First-principles data

formula & symmetry & method & volume per atom [Å³ per atom] \\
\hline
GaCrMoO6 & P42nm & r2SCAN+U & 10.3 \\
MgAg8Al2 & C2/m & r2SCAN & 16.9 \\
SrRh3As2 & C2/m & r2SCAN & 17.5 \\
GdGa & Cmcm & r2SCAN & 24.4 \\
hexagonal CsCeTe2 & No. 194 & r2SCAN+rVV10 & 42.0 \\
orthorhombic Ce2AcUO8 & No. 47 & r2SCAN+U & 14.1 \\
rhombohedral CuZnTi(PO4)3 & No. 161 & r2SCAN & 11.8 \\
monoclinic BaPdZrS3 & No. 11 & r2SCAN & 22.4 \\
triclinic C15H17NO2S & No. 2 & r2SCAN+rVV10 & 9.4 \\
tetragonal Sc3ZrCu4 & No. 123 & r2SCAN & 17.1 \\
orthorhombic Ba2AlSnSe5 & No. 36 & r2SCAN+rVV10 & 28.9 \\
tetragonal ZrAsSe & No. 129 & r2SCAN & 19.9 \\